r2SCAN+rVV10 on rescaled rev-vdW-DF2 geometries run on Si-terminated C49-TiSi₂(021) with one Ti atom 1.0 Å below the surface replaced by Ni, lattice constants in the order a < c < b (remark: the same calculation in rev-vdW-DF2 missed its lab check on pure metals; the real surface would probably be partly covered by its own adatoms) finished: substitution energy (Ni taken from ferromagnetic solid Ni, Ti returned to solid Ti) = 1.40 eV, segregation energy (from the like site 4.5 Å deep, negative if this site is favored) = -1.32 eV
rev-vdW-DF2 run on substitutional Mn replacing one Ti atom at a depth of 4.2 Å beneath the TiN(100) surface (remark: this method missed its lab check on pure metals) finished: substitution energy (Mn taken from a free Mn atom, Ti returned to solid Ti) = -0.47 eV